First-principles data

PBEsol run on AgInSeS (R3m), 1 + 1 superlattice finished: D_calc = 6.794 g/cm3, mean NN distance = 2.707 Å, unit cell dimension a = 3.850 Å, c lattice constant = 19.07 Å, mean Se–neighbor distance (6 nearest neighbors) = 2.769 Å, mean S–neighbor distance (6 nearest neighbors) = 2.696 Å
r²SCAN run on BaSrMgZnSi2 (Pmm2), 1 + 1 superlattice finished: D_calc = 3.996 g/cm3, mean NN distance = 2.914 Å, unit cell dimension a = 4.478 Å, cell length b = 4.499 Å, c lattice constant = 7.648 Å, mean Mg–neighbor distance (4 nearest neighbors) = 2.722 Å
r²SCAN run on CuPdTi2Hf2 (Cmm2), SL with (m, n) = (2, 2) finished: D_calc = 9.940 g/cm3, mean NN distance = 2.730 Å, unit cell dimension a = 4.341 Å, cell length b = 11.10 Å, c lattice constant = 8.637 Å, mean Hf–neighbor distance (12 nearest neighbors) = 2.983 Å
PBEsol run on AuAgCe2Ge2 (P3m1), SL with (m, n) = (1, 1) finished: D_calc = 9.381 g/cm3, mean NN distance = 2.757 Å, unit cell dimension a = 4.459 Å, c lattice constant = 7.507 Å, mean Ag–neighbor distance (3 nearest neighbors) = 2.589 Å, mean Au–neighbor distance (3 nearest neighbors) = 2.597 Å
HSE06 run on Zn2SeS (P-4m2), SL with (m, n) = (3, 3) finished: D_calc = 4.665 g/cm3, mean NN distance = 2.402 Å, unit cell dimension a = 3.936 Å, c lattice constant = 16.66 Å, mean S–neighbor distance (4 nearest neighbors) = 2.367 Å, mean Se–neighbor distance (4 nearest neighbors) = 2.452 Å
PBEsol run on Au2MnRhS4 (P2/c), 2 + 2 superlattice finished: D_calc = 8.143 g/cm3, mean NN distance = 2.297 Å, unit cell dimension a = 6.907 Å, cell length b = 6.888 Å, c lattice constant = 5.888 Å, conventional unit cell angle β = 98.08 deg
HSE06 run on Y2SrSe2S2 (P2/m), SL with (m, n) = (1, 1) finished: D_calc = 4.009 g/cm3, mean NN distance = 2.792 Å, unit cell dimension a = 6.879 Å, cell length b = 4.122 Å, c lattice constant = 7.349 Å, conventional unit cell angle β = 104.3 deg
r²SCAN run on MoCa2SeO8 (I-4), SL with (m, n) = (1, 1) finished: D_calc = 4.162 g/cm3, mean NN distance = 1.836 Å, unit cell dimension a = 5.157 Å, c lattice constant = 11.49 Å, mean Mo–neighbor distance (4 nearest neighbors) = 1.779 Å, mean Se–neighbor distance (4 nearest neighbors) = 1.660 Å
r²SCAN run on Nb4Co4InGa (Pmc21), 2 + 2 superlattice finished: D_calc = 8.968 g/cm3, mean NN distance = 2.524 Å, unit cell dimension a = 3.072 Å, cell length b = 13.83 Å, c lattice constant = 6.903 Å, mean In–neighbor distance (14 nearest neighbors) = 2.967 Å
PBEsol run on cubic KCdF3 (Pm-3m) finished: D_calc = 4.088 g/cm3, mean NN distance = 2.378 Å, unit cell dimension a = 4.392 Å, mean Cd–neighbor distance (6 nearest neighbors) = 2.196 Å
r²SCAN run on Pt3Pd3Ti2 (R-3m), SL with (m, n) = (1, 1) finished: D_calc = 13.89 g/cm3, mean NN distance = 2.763 Å, unit cell dimension a = 5.527 Å, c lattice constant = 13.56 Å, mean Pt–neighbor distance (12 nearest neighbors) = 2.765 Å, mean Pd–neighbor distance (12 nearest neighbors) = 2.765 Å
r²SCAN run on MoAsP (Pca2_1), SL with (m, n) = (2, 2) finished: D_calc = 7.018 g/cm3, mean NN distance = 2.346 Å, unit cell dimension a = 11.46 Å, cell length b = 6.480 Å, c lattice constant = 5.144 Å, mean As–neighbor distance (4 nearest neighbors) = 2.526 Å
r2SCAN+rVV10 run on ZrSe2 (R-3m) finished: D_calc = 5.295 g/cm3, mean NN distance = 2.694 Å, unit cell dimension a = 3.793 Å, c lattice constant = 37.63 Å, mean Se–neighbor distance (3 nearest neighbors) = 2.694 Å [measured: ZrSe2 (hexagonal, P-3m1): density 5.48 g/cm³]
r²SCAN run on AlHfTi6 (P-3m1), SL with (m, n) = (2, 2) finished: D_calc = 5.799 g/cm3, mean NN distance = 2.849 Å, unit cell dimension a = 5.890 Å, c lattice constant = 9.391 Å, mean Al–neighbor distance (12 nearest neighbors) = 2.902 Å, mean Hf–neighbor distance (12 nearest neighbors) = 2.946 Å
PBEsol run on PtSnZr2 (Amm2), SL with (m, n) = (1, 1) finished: D_calc = 10.02 g/cm3, mean NN distance = 2.766 Å, unit cell dimension a = 4.159 Å, cell length b = 3.714 Å, c lattice constant = 10.65 Å, mean Sn–neighbor distance (9 nearest neighbors) = 2.900 Å
r²SCAN run on Ru2Hf2SiGe (P-6m2), SL with (m, n) = (1, 1) finished: D_calc = 11.26 g/cm3, mean NN distance = 2.602 Å, unit cell dimension a = 4.248 Å, c lattice constant = 6.230 Å, mean Ge–neighbor distance (3 nearest neighbors) = 2.453 Å, mean Si–neighbor distance (3 nearest neighbors) = 2.453 Å
r²SCAN run on Ta2Pd5Ir5 (P2/c), 2 + 2 superlattice finished: D_calc = 17.20 g/cm3, mean NN distance = 2.699 Å, unit cell dimension a = 5.539 Å, cell length b = 7.749 Å, c lattice constant = 8.800 Å, conventional unit cell angle β = 108.5 deg
r²SCAN run on ZnAg4Sr2Ge3 (P-4m2) finished: D_calc = 6.844 g/cm3, mean NN distance = 2.764 Å, unit cell dimension a = 4.454 Å, c lattice constant = 10.88 Å, mean Ag–neighbor distance (4 nearest neighbors) = 2.642 Å
PBEsol run on Cu2PdPtCo2 (P-4m2) finished: D_calc = 10.60 g/cm3, mean NN distance = 2.404 Å, unit cell dimension a = 3.935 Å, c lattice constant = 5.530 Å, mean Cu–neighbor distance (8 nearest neighbors) = 2.405 Å
r²SCAN run on CdZnBa4 (P4/mmm), SL with (m, n) = (1, 1) finished: D_calc = 4.418 g/cm3, mean NN distance = 3.567 Å, unit cell dimension a = 4.209 Å, c lattice constant = 15.43 Å, mean Zn–neighbor distance (8 nearest neighbors) = 3.531 Å, mean Cd–neighbor distance (8 nearest neighbors) = 3.604 Å
HSE06 run on WO3 (P6_3) finished: D_calc = 7.957 g/cm3, unit cell dimension a = 4.937 Å, c lattice constant = 4.585 Å [measured: WO3 (P21/c): density 7.16 g/cm³ (specific gravity)]
r²SCAN run on Hf2TaNbMn4 (P4/mmm), 1 + 1 superlattice finished: D_calc = 11.91 g/cm3, mean NN distance = 2.659 Å, unit cell dimension a = 3.091 Å, c lattice constant = 12.41 Å, mean Ta–neighbor distance (8 nearest neighbors) = 2.641 Å, mean Nb–neighbor distance (8 nearest neighbors) = 2.640 Å
HSE06 run on wurtzite MgS (P63mc) finished: D_calc = 2.067 g/cm3, mean NN distance = 2.449 Å, unit cell dimension a = 4.028 Å, c lattice constant = 6.447 Å, mean S–neighbor distance (4 nearest neighbors) = 2.451 Å [measured: MgS (Fm-3m): density 2.68 g/cm³ (pycnometry)]
r²SCAN run on LiYbAg2SbP (P3m1), 1 + 1 superlattice finished: D_calc = 7.652 g/cm3, mean NN distance = 2.707 Å, unit cell dimension a = 4.385 Å, c lattice constant = 7.147 Å, mean P–neighbor distance (10 nearest neighbors) = 2.891 Å, mean Sb–neighbor distance (10 nearest neighbors) = 3.026 Å